Crystal & Space group & Theory & Result \\
\hline
KAlICl3 & Pna21 & DD-r2SCANH with spin-orbit coupling & calculated band gap 7.0 eV \\
BeCaK$_{2}$F$_{6}$ & Fm$\bar{3}$m & r2SCAN0 & calculated minimum direct energy gap 10.91 eV; theoretical density 3.17 g/cc; energy above the lowest-energy combination of other phases 161 meV atom⁻¹ \\